Computed values

Q: What does PET-OMat-S (machine-learned potential) give for Nb$_{2}$Ru$_{5}$Co (space group Pmmm) (remark: without LO-TO splitting)?
A: The highest optical phonon frequency at Γ is 209 cm^-1.

Task: estimate the DFT-r2SCAN result for Nb2WMo (space group Fm-3m) (remark: without LO-TO splitting).
Answer: highest optical phonon frequency at Γ 248 cm^-1

Task: estimate the PET-OMat-S (machine-learned potential) result for Co6Al (space group R-3) (remark: without LO-TO splitting).
Answer: highest optical phonon frequency at Γ 352 cm^-1

Q: What does HSE12 give for Sr$_{2}$Ag$_{2}$PSb (space group P$\bar{6}$m2) (remark: without LO-TO splitting)?
A: The highest optical phonon frequency at Γ is 192 cm^-1.